According to r2SCAN+rVV10, Ba₂TeCl₃ [P-1, No. 2] has a ρ of 4.19 g/cc and an energy of cohesion of 4.38 eV per atom.
According to r²SCAN, Ce₃SiCl₂ [Immm, No. 71] has a ρ of 5.58 g/cc, a decomposition energy ΔEd (compound minus competing phases) of 18 meV/atom, an energy of cohesion of 4.72 eV per atom and a DOS(EF) of 0.81 per eV per atom.